* single Cu adatom at an A-type step on Cu(111) with 50% In in the edge row, at every other site: transition-state theory on RPBE with r2SCAN+rVV10's prefactor (remark: the same calculation in r2SCAN+rVV10 missed its lab check on barriers; the adatom is metastable, as it's lower once it enters or rearranges the surface; the added element's arrangement is assumed; the prefactor is assumed, and may be tenfold off) rate per path of descending the step by exchange (25 °C) 1.8e+09 s⁻¹, rate per path of descending the step by exchange (100 °C) 7.3e+09 s⁻¹, rate per path of descending the step by exchange (250 °C) 3.7e+10 s⁻¹, rate per path of descending the step by exchange (400 °C) 8.9e+10 s⁻¹